Simulation summary

HISS+SOC predicts that rhombohedral ordered TaSe<sub>0.75</sub>S<sub>1.25</sub> (R3m, no. 160) (remark: doubtful: it includes the strain energy of another functional's geometry) has an energy per atom referenced to the Cm-ordered phase with 58% unlike pairs of 3.391 meV/atom. HSE06+D3(BJ) predicts that trigonal ordered NbSe<sub>0.75</sub>S<sub>1.25</sub> (P3m1, no. 156) (remark: doubtful: it includes the strain energy of another functional's geometry) has an energy per atom referenced to the Cm-ordered phase with 58% unlike pairs of 1.832 meV/atom.